{"formula": "cobalt(II) selenide", "sg": "R3m", "case": "P-on-Se substitution, 1 in every 15 substituted", "xc": "r²SCAN", "ΔE_sub [eV]": -0.02}
{"formula": "(110)-oriented half-Heusler CoNbGe surface", "case": "film thickness 18.0 Å", "xc": "GGA-PBEsol", "ionization energy [eV]": 4.31}